First-principles data

Within rev-vdW-DF2, Al(CH3)2 adsorbed on (110)-oriented, Al/Co-terminated CoAl after prior adsorption of 6.6 CH3 per nm² (periodic surface cell of 0.91 square nanometres) (remark: the layer rearranges into a higher form than its reference, and a lower one may exist; an adsorbed state may be short-lived) is found to have a shortest bond from adsorbate Al to surface Co of 2.51 Å, a shortest bond from adsorbate Al to surface Al of 2.89 Å, a Al-C bond length within the adsorbate of 2.00 Å and a C-H bond length within the adsorbate of 1.10 Å.